Calculated properties

amorphous In42Sn27Ge18Si13 oxide
functional: DFT-r2SCAN
remark: a learned potential made the glass
static dielectric constant: 12.8

amorphous Ga95Mg5 oxide
functional: DFT-r2SCAN
remark: a learned potential made the glass
static dielectric constant: 11.2

ZnO-HfO2-In2O3-Ga2O3 glass (34.6 mol% HfO2, 15.4 mol% In2O3 and 12.8 mol% Ga2O3, balance ZnO)
functional: DFT-r2SCAN
remark: a learned potential made the glass
static dielectric constant: 15.1

TiO2-WO3-HfO2 glass (22 mol% WO3 and 19 mol% HfO2, balance TiO2)
functional: DFT-r2SCAN
remark: a learned potential made the glass
static dielectric constant: 19.4

Se68Ge17Te15 glass
functional: DFT-r2SCAN
remark: a learned potential made the glass
static dielectric constant: 10.6

MgO/Al2O3-doped SiO2 glass (10.4 mol% MgO and 3.6 mol% Al2O3)
functional: DFT-r2SCAN
remark: a learned potential made the glass
static dielectric constant: 4.21

BaO-doped HfO2 glass (21 mol% BaO)
functional: DFT-r2SCAN
remark: a learned potential made the glass
static dielectric constant: 17.4

HfO2-ZrO2-La2O3 glass (26.6 mol% ZrO2 and 6.4 mol% La2O3, balance HfO2)
functional: DFT-r2SCAN
remark: a learned potential made the glass
static dielectric constant: 20.3

Zr0.7Si0.2Al0.1O1.67N0.19 glass
functional: DFT-r2SCAN
remark: a learned potential made the glass
static dielectric constant: 18.7

HfO2-WO3-Al2O3 glass (25.4 mol% WO3 and 10.5 mol% Al2O3, balance HfO2)
functional: DFT-r2SCAN
remark: a learned potential made the glass
static dielectric constant: 15.0

Al2O3-La2O3 glass (25 mol% La2O3, balance Al2O3)
functional: DFT-r2SCAN
remark: a learned potential made the glass
static dielectric constant: 13.7

amorphous Sn69In24Al7 oxide
functional: DFT-r2SCAN
remark: a learned potential made the glass
static dielectric constant: 14.6

Si0.56Zr0.24Al0.2O0.76N0.76 glass
functional: DFT-r2SCAN
remark: a learned potential made the glass
static dielectric constant: 11.5

Si0.58H0.42 glass (mass density 2.090 g cm⁻³)
functional: DFT-r2SCAN
remark: a learned potential made the glass
static dielectric constant: 11.8

La2O3/Al2O3-doped HfO2 glass (10.5 mol% La2O3 and 5.8 mol% Al2O3)
functional: DFT-r2SCAN
remark: a learned potential made the glass
static dielectric constant: 19.0

Y2O3-SiO2-ZrO2 glass (30.7 mol% Y2O3 and 18.3 mol% ZrO2, balance SiO2)
functional: DFT-r2SCAN
remark: a learned potential made the glass
static dielectric constant: 12.8

amorphous Hf84Si11Ta5 oxide
functional: DFT-r2SCAN
remark: a learned potential made the glass
static dielectric constant: 17.2

SiO2/ZnO-doped In2O3 glass (15.8 mol% SiO2 and 8.8 mol% ZnO)
functional: DFT-r2SCAN
remark: a learned potential made the glass
static dielectric constant: 15.4

Te50As31Se19 glass
functional: DFT-r2SCAN
remark: a learned potential made the glass
static dielectric constant: 22.1

Si0.37C0.29H0.34 glass (mass density 2.131 g cm⁻³)
functional: DFT-r2SCAN
remark: a learned potential made the glass
static dielectric constant: 7.78

Al2O3-MgO-P2O5 glass (23 mol% MgO and 8 mol% P2O5, balance Al2O3)
functional: DFT-r2SCAN
remark: a learned potential made the glass
static dielectric constant: 7.92

ZrO2-La2O3-Y2O3-HfO2 glass (25.8 mol% HfO2, 15.5 mol% La2O3 and 13.5 mol% Y2O3, balance ZrO2)
functional: DFT-r2SCAN
remark: a learned potential made the glass
static dielectric constant: 25.0

SiO2-Al2O3-P2O5 glass (22.9 mol% Al2O3 and 7.8 mol% P2O5, balance SiO2)
functional: DFT-r2SCAN
remark: a learned potential made the glass
static dielectric constant: 4.98

SnO2-SiO2-HfO2 glass (20 mol% SiO2 and 11 mol% HfO2, balance SnO2)
functional: DFT-r2SCAN
remark: a learned potential made the glass
static dielectric constant: 13.0